Calculated properties

GeSiO4 in P21/c, (010) surface, 6.6 Å film; DFT-PBE; ionisation energy: 8.45 eV
MnFe3 in Pm-3m; MEAM (force field); isotropic shear modulus μ (Hill approximation): 46.35 GPa; polycrystalline Young's modulus (Hill): 127.1 GPa; highest zone-center phonon frequency of the computed cell: 218.5 cm⁻¹; mixing enthalpy (reference states: Fe and Mn, both in space group Fm-3m): -13.65 meV atom⁻¹; isotropic Poisson ratio (VRH): 0.371; longitudinal sound speed in the polycrystalline material: 5.397 km s⁻¹